{"formula": "surface decomposition of CH3CC* to CH2CC* + H* on the Si termination of Mo5Si3(110)", "xc": "harmonic transition-state theory on optB88-vdW//rev-vdW-DF2", "remark": "the same calculation in rev-vdW-DF2 missed its lab check on barriers; the barrier may be too low, as DFT didn't follow the whole path", "log10 of the forward rate constant in s⁻¹ (200 °C)": -2.6, "log10 of the forward rate constant in s⁻¹ (300 °C)": -0.1, "log10 of the forward rate constant in s⁻¹ (400 °C)": 1.7, "log10 of the backward rate constant in s⁻¹ (300 °C, per site at unit coverages)": 3.5}
{"formula": "Al(CH3)2Cl* dissociation into Al(CH3)2* and Cl* on Al-terminated Al3Ta(110) with 8.6 preadsorbed C atoms per nm²", "case": "1.4 nm² of surface per periodic cell", "xc": "harmonic transition-state theory on rev-vdW-DF2", "remark": "this method missed its lab check on clean surfaces' barriers; the surface itself rearranges; an adsorbed state may be short-lived; it may split as it lands; the layer has a lower arrangement that the search missed; may include a further rebuilding of the surface; further bonds break past the saddle", "log10 of the forward rate constant in s⁻¹ (200 °C)": 8.3, "log10 of the forward rate constant in s⁻¹ (300 °C)": 9.1, "log10 of the forward rate constant in s⁻¹ (400 °C)": 9.7}
{"formula": "reaction Ru(chd)(CO)3* → Ru(CO)3* + chd* on Al-terminated RuAl(100) precovered with 16.1 H per nm²", "case": "1.61 nm² cell, chd: 1,3-cyclohexadiene", "xc": "harmonic transition-state theory on RPBE//rev-vdW-DF2", "remark": "a lower path may have been missed; only an estimate, as no saddle converged; may be too fast, as any rise to the separated fragments isn't counted", "log10 of the forward rate constant in s⁻¹ (200 °C)": 7.7, "log10 of the forward rate constant in s⁻¹ (300 °C)": 8.9, "log10 of the forward rate constant in s⁻¹ (400 °C)": 9.7, "log10 of the reaction probability per collision from the gas (300 °C, if the layer doesn't block it)": -11.9}
{"formula": "splitting of adsorbed Ta(CH3O)2(NH2) into adsorbed Ta(CH3O)2(NH) and one hydrogen adatom on the nitrogen-terminated (10-11) plane of epsilon-phase TaN", "xc": "harmonic transition-state theory on optB88-vdW//rev-vdW-DF2", "remark": "the same calculation in rev-vdW-DF2 missed its lab check on barriers; the barrier may be too low, as DFT didn't follow the whole path", "log10 of the forward rate constant in s⁻¹ (200 °C)": 8.8, "log10 of the forward rate constant in s⁻¹ (300 °C)": 9.7, "log10 of the forward rate constant in s⁻¹ (400 °C)": 10.3, "log10 of the backward rate constant in s⁻¹ (300 °C, per site at unit coverages)": -5.4}
{"formula": "surface reaction HCl(ads) + O(ads) → OH(ads) + Cl(ads) on Si-terminated PtSi(011) (b < a < c setting)", "xc": "harmonic transition-state theory on rev-vdW-DF2", "remark": "this method missed its lab check on barriers; the surface itself rearranges", "log10 of the forward rate constant in s⁻¹ (200 °C, per site at unit coverages)": 8.9, "log10 of the forward rate constant in s⁻¹ (300 °C, per site at unit coverages)": 9.4, "log10 of the forward rate constant in s⁻¹ (400 °C, per site at unit coverages)": 9.7, "log10 of the backward rate constant in s⁻¹ (300 °C, per site at unit coverages)": -10.0}
{"formula": "surface step WCl6* + H* → WCl5* + HCl* on the Si-terminated (112) surface of tetragonal WSi2 with 7.2 pre-adsorbed H per nm²", "case": "1.24 nm² of surface per periodic cell", "xc": "harmonic transition-state theory on r2SCAN+rVV10//rev-vdW-DF2", "remark": "the same calculation in rev-vdW-DF2 missed its lab check on clean surfaces' barriers; the layer rearranges into a higher form than its reference, and a lower one may exist; a ligand has nearly left the adsorbed molecule; may be too fast, as any rise to the separated fragments isn't counted", "log10 of the forward rate constant in s⁻¹ (200 °C, per site at unit coverages)": -9.9, "log10 of the forward rate constant in s⁻¹ (300 °C, per site at unit coverages)": -5.8, "log10 of the forward rate constant in s⁻¹ (400 °C, per site at unit coverages)": -2.9}
{"formula": "splitting of adsorbed SiH3N(C(CH3)(NCH3))(CH3) into surface-bound SiH3 and N,N'-dimethylacetamidinate fragments on the CoSi2(110) face terminated by both cobalt and silicon", "case": "Me-amd: N,N'-dimethylacetamidinate", "xc": "harmonic transition-state theory on r2SCAN+rVV10//rev-vdW-DF2", "remark": "the same calculation in rev-vdW-DF2 missed its lab check on barriers; it probably has a faster way to split; DFT didn't follow the whole path", "log10 of the forward rate constant in s⁻¹ (200 °C)": 11.6, "log10 of the forward rate constant in s⁻¹ (300 °C)": 11.7, "log10 of the forward rate constant in s⁻¹ (400 °C)": 11.8, "log10 of the backward rate constant in s⁻¹ (300 °C, per site at unit coverages)": -4.4, "log10 of the reaction probability per collision from the gas (300 °C)": 0.0}
{"formula": "reaction Rh(C2H4)2(acac)* → Rh(CH3C(O)CHC(CH2)O)(C2H4)2* + H* on Rh(111) precovered with 1.3 acac per nm²", "case": "1.57 nm² cell, acac: acetylacetonate", "xc": "harmonic transition-state theory on r2SCAN+rVV10//rev-vdW-DF2", "remark": "the same calculation in rev-vdW-DF2 missed its lab check on clean surfaces' barriers; the slab's lower magnetic state isn't used; may be too fast, as any rise to the separated fragments isn't counted", "log10 of the forward rate constant in s⁻¹ (200 °C)": 8.9, "log10 of the forward rate constant in s⁻¹ (300 °C)": 9.6, "log10 of the forward rate constant in s⁻¹ (400 °C)": 10.1}
{"formula": "surface step H2O* + Cl* → HCl* + OH* on the Al-terminated (110) surface of D0_23 ZrAl3", "xc": "harmonic transition-state theory on RPBE//rev-vdW-DF2", "log10 of the forward rate constant in s⁻¹ (200 °C, per site at unit coverages)": 4.7, "log10 of the forward rate constant in s⁻¹ (300 °C, per site at unit coverages)": 6.0, "log10 of the forward rate constant in s⁻¹ (400 °C, per site at unit coverages)": 6.9, "log10 of the backward rate constant in s⁻¹ (300 °C, per site at unit coverages)": 8.5}
{"formula": "the reaction Al(C2H5)(Cp)* → Al(C2H5)* + (Cp)* on Al-terminated NiAl(100)", "xc": "harmonic transition-state theory on r2SCAN+rVV10//rev-vdW-DF2", "remark": "the same calculation in rev-vdW-DF2 missed its lab check on barriers; an adsorbate's ring lies on the surface, and has nearly left its metal", "log10 of the forward rate constant in s⁻¹ (200 °C)": 9.5, "log10 of the forward rate constant in s⁻¹ (300 °C)": 10.2, "log10 of the forward rate constant in s⁻¹ (400 °C)": 10.7}
{"formula": "reaction Co(Me-amd)2* + O* → Co(Me-amd)* + CH3NC(CH3)(O)NCH3* on Co(0001)", "case": "Me-amd: N,N'-dimethylacetamidinate", "xc": "harmonic transition-state theory on optB88-vdW//rev-vdW-DF2", "remark": "the same calculation in rev-vdW-DF2 missed its lab check on barriers; the saddle has no imaginary mode on a rigid slab; the barrier may be too low, as DFT didn't follow the whole path; DFT didn't follow the whole path", "log10 of the forward rate constant in s⁻¹ (200 °C, per site at unit coverages)": -9.4, "log10 of the forward rate constant in s⁻¹ (300 °C, per site at unit coverages)": -5.3, "log10 of the forward rate constant in s⁻¹ (400 °C, per site at unit coverages)": -2.5, "log10 of the backward rate constant in s⁻¹ (300 °C, per site at unit coverages)": 6.4}
{"formula": "SiBrI2* dissociation into SiI2* and Br* on the Si-terminated C49-TiSi2(021) surface (a < c < b)", "xc": "harmonic transition-state theory on RPBE//rev-vdW-DF2", "remark": "the surface itself rearranges; an adsorbate has partly split", "log10 of the forward rate constant in s⁻¹ (200 °C)": 8.0, "log10 of the forward rate constant in s⁻¹ (300 °C)": 8.8, "log10 of the forward rate constant in s⁻¹ (400 °C)": 9.5}
{"formula": "reaction Ir(acac)3* + H* → Ir(acac)2* + Hacac* on Ir(211) precovered with 5.5 H per nm²", "case": "1.82 nm² cell, Hacac: acetylacetone (enol), acac: acetylacetonate", "xc": "harmonic transition-state theory on optB88-vdW//rev-vdW-DF2", "remark": "the same calculation in rev-vdW-DF2 missed its lab check on clean surfaces' barriers; the barrier may be too high, as the path starts above the reactants' lowest state; the path may rise further; only an estimate, as no saddle converged; may be too fast, as any rise to the separated fragments isn't counted", "log10 of the forward rate constant in s⁻¹ (200 °C, per site at unit coverages)": -12.6, "log10 of the forward rate constant in s⁻¹ (300 °C, per site at unit coverages)": -8.4, "log10 of the forward rate constant in s⁻¹ (400 °C, per site at unit coverages)": -5.4}
{"formula": "reaction NiCl2* + Si* → NiCl* + SiCl* on Ni/Si-terminated NiSi(111) precovered with 2.6 Si per nm²", "case": "1.16 nm² of surface per periodic cell", "xc": "harmonic transition-state theory on rev-vdW-DF2", "remark": "this method missed its lab check on clean surfaces' barriers; it may split as it lands; may be too fast, as any rise to the separated fragments isn't counted", "log10 of the forward rate constant in s⁻¹ (200 °C, per site at unit coverages)": 7.9, "log10 of the forward rate constant in s⁻¹ (300 °C, per site at unit coverages)": 8.7, "log10 of the forward rate constant in s⁻¹ (400 °C, per site at unit coverages)": 9.3}
{"formula": "bond scission step SiH3N(CH3)2* → SiH2N(CH3)2* + H* on the Co/Si-terminated (100) facet of CoSi at an initial coverage of 8.5 Cl* per nm²", "case": "1.17 nm² of surface per periodic cell", "xc": "harmonic transition-state theory on rev-vdW-DF2", "remark": "this method missed its lab check on clean surfaces' barriers; the surface itself rearranges; the layer rearranges into a higher form than its reference, and a lower one may exist; may be too fast, as any rise to the separated fragments isn't counted", "log10 of the forward rate constant in s⁻¹ (200 °C)": 4.1, "log10 of the forward rate constant in s⁻¹ (300 °C)": 5.3, "log10 of the forward rate constant in s⁻¹ (400 °C)": 6.2}
{"formula": "elementary step CH2C* → CHC* + H* on the Al/Cu-terminated θ-CuAl2(101) surface", "xc": "harmonic transition-state theory on r2SCAN+rVV10//rev-vdW-DF2", "remark": "the same calculation in rev-vdW-DF2 missed its lab check on barriers; the surface itself rearranges", "log10 of the forward rate constant in s⁻¹ (200 °C)": 1.9, "log10 of the forward rate constant in s⁻¹ (300 °C)": 3.9, "log10 of the forward rate constant in s⁻¹ (400 °C)": 5.2}
{"formula": "surface decomposition of NiI2* to NiI* + I* on the Al termination of Ni2Al3(10-11)", "xc": "harmonic transition-state theory on rev-vdW-DF2", "remark": "this method missed its lab check on barriers", "log10 of the forward rate constant in s⁻¹ (200 °C)": 11.5, "log10 of the forward rate constant in s⁻¹ (300 °C)": 11.6, "log10 of the forward rate constant in s⁻¹ (400 °C)": 11.7, "log10 of the backward rate constant in s⁻¹ (300 °C, per site at unit coverages)": 10.9}
{"formula": "N2H4* → NH2NH* + H* on Ru(0001) precovered with 2.9 tmm nm⁻²", "case": "1.02 nm² cell, tmm: trimethylenemethane", "xc": "harmonic transition-state theory on optB88-vdW//rev-vdW-DF2", "remark": "the same calculation in rev-vdW-DF2 missed its lab check on clean surfaces' barriers", "log10 of the forward rate constant in s⁻¹ (200 °C)": 8.3, "log10 of the forward rate constant in s⁻¹ (300 °C)": 9.3, "log10 of the forward rate constant in s⁻¹ (400 °C)": 10.1, "log10 of the backward rate constant in s⁻¹ (300 °C, per site at unit coverages)": 2.7}
{"formula": "the reaction Mo(PhEt)2* → Mo(PhEt)* + PhEt* on Mo(321) precovered with 5.4 CO per nm²", "case": "1.67 nm² cell, PhEt: ethylbenzene", "xc": "harmonic transition-state theory on RPBE//rev-vdW-DF2", "remark": "an adsorbate's ring lies on the surface, and has nearly left its metal; may be too fast, as any rise to the separated fragments isn't counted", "log10 of the forward rate constant in s⁻¹ (200 °C)": 7.4, "log10 of the forward rate constant in s⁻¹ (300 °C)": 8.4, "log10 of the forward rate constant in s⁻¹ (400 °C)": 9.0}
{"formula": "reaction CH4* → CH3* + H* on Al-terminated γ-TiAl(110) precovered with 4.4 Al(CH3) per nm²", "case": "1.37 nm² of surface per periodic cell", "xc": "harmonic transition-state theory on optB88-vdW//rev-vdW-DF2", "remark": "the same calculation in rev-vdW-DF2 missed its lab check on clean surfaces' barriers", "log10 of the forward rate constant in s⁻¹ (200 °C)": -7.4, "log10 of the forward rate constant in s⁻¹ (300 °C)": -4.3, "log10 of the forward rate constant in s⁻¹ (400 °C)": -2.1, "log10 of the backward rate constant in s⁻¹ (300 °C, per site at unit coverages)": 2.5, "log10 of the reaction probability per collision from the gas (300 °C, if the layer doesn't block it)": -15.5}
{"formula": "dissociation of adsorbed SiHCl3 into SiHCl2* and Cl* on Si-terminated MoSi2(112) (tetragonal phase) bearing 2.4 (CH3)3CN per nm²", "case": "1.65 nm² of surface per periodic cell", "xc": "harmonic transition-state theory on r2SCAN+rVV10//rev-vdW-DF2", "remark": "the same calculation in rev-vdW-DF2 missed its lab check on clean surfaces' barriers; the barrier may be too low, as DFT didn't follow the whole path", "log10 of the forward rate constant in s⁻¹ (200 °C)": -4.6, "log10 of the forward rate constant in s⁻¹ (300 °C)": -1.8, "log10 of the forward rate constant in s⁻¹ (400 °C)": 0.2, "log10 of the reaction probability per collision from the gas (300 °C, if the layer doesn't block it)": -14.9}
{"formula": "the reaction NiCl2* → NiCl* + Cl* on Si-terminated NiSi2(111) precovered with 8.7 Cl per nm²", "case": "1.15 nm² cell", "xc": "harmonic transition-state theory on optB88-vdW//rev-vdW-DF2", "remark": "the same calculation in rev-vdW-DF2 missed its lab check on clean surfaces' barriers; the surface itself rearranges; the saddle has no imaginary mode on a rigid slab", "log10 of the forward rate constant in s⁻¹ (200 °C)": 7.4, "log10 of the forward rate constant in s⁻¹ (300 °C)": 8.4, "log10 of the forward rate constant in s⁻¹ (400 °C)": 9.1}
{"formula": "HfH(NH2)Cl* → Hf(NH2)Cl* + H* on Hf/N-terminated HfN(100)", "xc": "harmonic transition-state theory on optB88-vdW//rev-vdW-DF2", "remark": "the same calculation in rev-vdW-DF2 missed its lab check on barriers", "log10 of the forward rate constant in s⁻¹ (200 °C)": 6.2, "log10 of the forward rate constant in s⁻¹ (300 °C)": 7.5, "log10 of the forward rate constant in s⁻¹ (400 °C)": 8.3, "log10 of the backward rate constant in s⁻¹ (300 °C, per site at unit coverages)": 9.5}
{"formula": "reaction AlI* → Al* + I* on Al/Cu-terminated η2-CuAl(001) (axes b < c < a)", "xc": "harmonic transition-state theory on r2SCAN+rVV10//rev-vdW-DF2", "remark": "the same calculation in rev-vdW-DF2 missed its lab check on barriers", "log10 of the forward rate constant in s⁻¹ (200 °C)": 9.6, "log10 of the forward rate constant in s⁻¹ (300 °C)": 10.0, "log10 of the forward rate constant in s⁻¹ (400 °C)": 10.4, "log10 of the backward rate constant in s⁻¹ (300 °C, per site at unit coverages)": 9.5, "log10 of the reaction probability per collision from the gas (300 °C)": 0.0}